DFT results

* glassy SiAlGeOx (Si:Al:Ge = 73:17:10): r2SCAN+rVV10 (remark: a learned potential made the glass; the cells have voids; this method failed its lab check; its conductivities tend to be low) Allen-Feldman thermal conductivity (100 K) 0.441 W/(m K), Allen-Feldman thermal conductivity (150 K) 0.607 W/(m K), Allen-Feldman thermal conductivity (200 K) 0.720 W/(m K), Allen-Feldman thermal conductivity (250 K) 0.801 W/(m K), Allen-Feldman thermal conductivity (400 K) 0.945 W/(m K), Allen-Feldman thermal conductivity (500 K) 0.997 W/(m K)